DFT results

crystal	space group	system	theory	remark	result
ordered In0.25Al0.75P0.25As0.75	#25	-	DD-RSH-CAM	-	theoretical max. energy gap near E_F 2.009 eV; theoretical energy of the lowest unoccupied state relative to the highest occupied state 2.009 eV
Bi2S2Se	#71	(010) face, 11.1 Å film	r2SCAN meta-GGA	-	theoretical band gap 1.3 eV
In4CuAg2	#12	(110) face, 12.2 Å film	HSE06 hybrid DFT	doubtful: it includes the strain energy of another functional's geometry	γ_surf 0.8 J m⁻²
SnPt2	#139	(100) face, 9.8 Å film	HSEsol	-	theoretical band gap 0.0 eV
GaInNAs	#8	(010) face, 3.7 Å film	HSE06 hybrid DFT	-	theoretical band gap 2.3 eV
In6GaTe4Se3	Cm	P substituting for Se (site 3 of 3), 1 in 9	MS0	-	DOS near E_F (about ±0.4 eV) 0.375 states/eV per atom
Mg2AuGaSe4	I-42m	-	DFT (PBEsol)	-	theoretical smallest direct gap 0.805 eV
ScLa4	-	(110)-cut slab, about 8 Å thick ({100} on the underlying cubic axes)	vdW-DF3-opt2	-	electron work function 3.2 eV
PtGeS4	#10	-	rev-vdW-DF2	-	theoretical band gap 0.8 eV
Al2Co2Ti	#107	(110) face, 11.9 Å film	r2SCAN meta-GGA	-	γ_surf 2.1 J m⁻²
Ti3AsSe3	#176	(0001) face, 7.0 Å film	r2SCAN meta-GGA	-	average nearest-neighbor distance ⟨d_NN⟩ 2.457 angstrom; height difference between the highest and lowest nuclei in the film 6.166 angstrom; closest atom–atom distance 2.419 angstrom
Ir7Ti	#225	Ni_Ir (next to 10 Ir and 2 Ti), 1 in 28	r2SCAN meta-GGA	-	a 7.677 angstrom; average distance from the impurity site to the 12 nearest atoms 2.701 angstrom; relative change in volume per atom -0.662 %